Computed values

| Compound | Space group | measured | Functional | Result |
|---|---|---|---|---|
| F4LiLu | P4/nbm | F4LiLu (scheelite, I41/a): density = 6.186 g/cm³ (300 K) | r2SCAN | ρ 6.33 g cm⁻³; energy above the convex hull of competing phases 20 meV/atom; cohesive energy 5.56 eV atom⁻¹ |
| chalcopyrite BeP2Si | - | - | r2SCAN | ρ 2.46 g cm⁻³; cohesive energy 4.26 eV atom⁻¹ |
| Ba8O7 | R-3m | - | optB86b-vdW | ρ 5.80 g cm⁻³; energy above the convex hull of competing phases 19 meV/atom; density of states at the Fermi energy 0.21 per eV per atom |
| CuSiTe3 | P-31m | - | rev-vdW-DF2 | ρ 6.07 g cm⁻³; energy above the convex hull of competing phases 82 meV/atom; density of states at the Fermi energy 0.66 per eV per atom |
| Sb4As2Te3 | C2 | - | r2SCAN+D4 | ρ 6.43 g cm⁻³; energy above the convex hull of competing phases 37 meV/atom |
| H5OsTm | Cmcm | - | r2SCAN | ρ 10.32 g cm⁻³; energy above the convex hull of competing phases -77 meV/atom |
| Co3P | P4/nmm | - | PBEsol | ρ 7.92 g cm⁻³; energy above the convex hull of competing phases 34 meV/atom; density of states at the Fermi energy 0.70 per eV per atom |
| NaCl-type HgTe | - | HgTe (F-43m): density = 8.17 g/cm³, cohesive energy = 1.6 eV per atom (298 K) | r2SCAN+rVV10 | ρ 9.87 g cm⁻³; energy above the convex hull of competing phases 94 meV/atom; cohesive energy 1.69 eV atom⁻¹; density of states at the Fermi energy 0.60 per eV per atom |
| CsCuSe3Te | P2_13 | - | r2SCAN | ρ 4.24 g cm⁻³; energy above the convex hull of competing phases 4 meV/atom; cohesive energy 2.93 eV atom⁻¹ |
| O2Sn | Pbca | O2Sn (rutile, P42/mnm): cohesive energy = 330 kcal/mol; O2Sn (tetragonal, P42/mnm): density = 6950 kg/m³, or 6.95 g/cm³ (293 K) | r2SCAN | ρ 6.61 g cm⁻³; energy above the convex hull of competing phases 62 meV/atom; cohesive energy 4.79 eV atom⁻¹ |
| O3TaZn | P-1 | - | r2SCAN | ρ 7.14 g cm⁻³; energy above the convex hull of competing phases 122 meV/atom; cohesive energy 5.98 eV atom⁻¹ |
| Bi2MnO6Ti | R3 | - | r2SCAN+U | ρ 7.77 g cm⁻³ |